O vacancy with added H and OH near the interface of HfO2/SiO2 on Si0.75Ge0.25(001) strained to Si, 0.1 Å into the amorphous SiO2 from interface 1, the upper (001) face of Si0.75Ge0.25 against SiO2
functional: HSE06 hybrid DFT
remark: one site in one model; a lower structure may be missing; not checked against measurements
binding energy (positive if bound) relative to a free H atom and a free OH radical (charge 0 before and after): 5.95 eV
binding energy (positive if bound) relative to a free H atom and a free OH radical (Fermi level at the VBM of Si0.75Ge0.25): 5.95 eV
binding energy (positive if bound) relative to a free H atom and a free OH radical (Fermi level at mid-gap of Si0.75Ge0.25): 5.95 eV
binding energy (positive if bound) relative to a free H atom and a free OH radical (Fermi level at the CBM of Si0.75Ge0.25): 5.95 eV

regular Si-Si bond with added H and OH near the interface of SiO2 on Si(001) (model 2), 1.9 Å into the Si from interface 1
functional: r2SCAN meta-GGA
remark: one site in one model; a lower structure may be missing; not checked against measurements
binding energy (positive if bound) relative to a free H atom and a free OH radical (charge 0 before and after): 6.16 eV
binding energy (positive if bound) relative to a free H atom and a free OH radical (Fermi level at the VBM of Si): 6.16 eV
binding energy (positive if bound) relative to a free H atom and a free OH radical (Fermi level at mid-gap of Si): 6.16 eV
binding energy (positive if bound) relative to a free H atom and a free OH radical (Fermi level at the CBM of Si): 6.16 eV